| Formula | Symmetry | Case | Theory | Remark | Result |
|---|---|---|---|---|---|
| tetragonal BaTiO₃ | P4mm, no. 99 | C substitutional on Ti, Δμi = 0 for all elements, relative to the elemental phases | HSE06 | the perfect host is probably unstable at 0 K; a hybrid suits this metal reservoir poorly; not checked against measurements | midgap formation energy 6.46 eV; defect charge state q (EF at midgap) 0.00 e; formation energy E_f of the defect with charge 0 for a Fermi level at the top of the valence band 6.46 eV |
| COOH adsorbed on Mo(110) precovered with 8.9 Cl per nm² | - | 1.12 nm² cell | rev-vdW-DF2 | the layer rearranges into a higher form than its reference, and a lower one may exist | nearest surface Mo distance from adsorbate O 2.17 Å; nearest surface Mo distance from adsorbate C 2.11 Å; longest intra-adsorbate O-C bond length 1.34 Å; d_O–H of the adsorbed species 0.98 Å |
| the gas-phase addition MoO2Br2 + HCHO → Mo(HCOO)(OH)Br2 | - | - | ωB97M-V//ωB97X-D3(BJ) | not checked against measurements | ΔHTS (298 K, singlet, step 1 of 2, vs. separated reactants) 74.3 kJ mol⁻¹ |
| C₂H₂(ads) on NbSi₂(101̄2) with Si termination | - | - | detailed balance with unit sticking on optB88-vdW//rev-vdW-DF2 | the same calculation in rev-vdW-DF2 missed its lab check on binding energies | log10(k_des/s⁻¹) at 200 °C -9.9; log10(k_des/s⁻¹) at 300 °C -5.2; log10(k_des/s⁻¹) at 400 °C -1.9 |